Computed values

CsRuO₃(ClO₃) [#166] | r2SCAN meta-GGA | enthalpy of formation: -0.74 eV per atom
L21 Cu₂HfAl | r2SCAN meta-GGA | enthalpy of formation: -0.36 eV per atom
CaCoCrVSe₆ [#149] | r2SCAN meta-GGA | enthalpy of formation: -0.84 eV per atom
NaMnC [#129] | r2SCAN meta-GGA | enthalpy of formation: 0.18 eV per atom
C₃HBN [#164] | r2SCAN+rVV10 | enthalpy of formation: -0.48 eV per atom
RuWO₅ [#2] | r2SCAN+rVV10 | enthalpy of formation: -1.79 eV per atom
YAu3S3 [P63/mmc] | r2SCAN+rVV10 | enthalpy of formation: -0.68 eV per atom
Mg₃WP₄ [#2] | r2SCAN+rVV10 | enthalpy of formation: -0.55 eV per atom
Li₁₁Cr₃Ti₄O₁₈ [#12] | r2SCAN+U | enthalpy of formation: -2.71 eV per atom
C42H22O2N6S8 [P-1] | rev-vdW-DF2 | enthalpy of formation: 0.07 eV per atom
Mn₄Ni₃Cu₈Au [#38] | r2SCAN meta-GGA | enthalpy of formation: -0.08 eV per atom
Ti₃ZnN [#63] | r2SCAN meta-GGA | enthalpy of formation: -1.00 eV per atom
Sr₂Ga₆O₉S₂ [#155] | r2SCANh | enthalpy of formation: -2.14 eV per atom
SiB2O5 [P3121], no spin | r2SCAN+rVV10 | enthalpy of formation: -2.73 eV per atom
GeIr₂O₅ [#2] | r2SCAN meta-GGA | enthalpy of formation: -0.91 eV per atom
Mn₅CP₂ [#12] | r2SCAN+rVV10 | enthalpy of formation: -0.42 eV per atom